Calculated properties

Q: What does r²SCAN+rVV10 give for a free-standing (101) film of 8 cation layers cut from polar orthorhombic (Pca21) HfO2 (polar axis c, with 3 H2O taken up on each face per 36 Å² cell) (remark: this method missed its lab check; includes the effect of the field from its faces' net charge; it may have no barrier to the lower form; only metastable)?
A: The ΔE_ads per H2O vs. the bare slab (exothermic if negative) is -1.623 eV.

Task: estimate the r²SCAN+rVV10 + spin-orbit coupling result for CH_S in free-standing monolayer 1T-HfS2 (remark: one charge is never the lowest in HSE06 (negative U); such values missed their lab check).
Answer: transition level ε(+1/0) measured from the VBM 0.49 eV, transition level ε(+1/0) measured down from the CBM 1.08 eV and Fermi-level position of the +1/0 charge-state transition, with the vacuum level as zero -6.15 eV

Task: estimate the r²SCAN+rVV10 result for wz-Al0.67Sc0.33N with a cation-site B concentration of 16.7% ((0001) film with εxx = εyy = +1% in the film plane, one Al24Sc16B8N48 SQS supercell, all dipoles reversed together via the layered hexagonal structure) (remark: this method missed its lab check; real films switch at far lower fields).
Answer: ideal coercive field from the steepest point of the switching energy profile, forward 33.5 MV/cm and intrinsic coercive field from max. dE/dP along the path, backward switching 22.9 MV/cm

Task: estimate the ωB97M-V//r²SCAN+rVV10 with a CCSD(T) cluster correction result for the reaction SiH2Cl* → SiH* + HCl(g) (elimination from an adsorbed fragment; the group's Cl leaves with one of its own H atoms) at two bonded surface atoms (Ge-SiH2Cl and Ge-H) on H-terminated Ge(110) except at the reaction site (1.36 nm² supercell) (remark: not checked against measurements).
Answer: E_rxn to fully separated products 3.05 eV, ΔE_rxn (adsorbed products, before desorption) 2.86 eV and E_des of the gaseous product 0.19 eV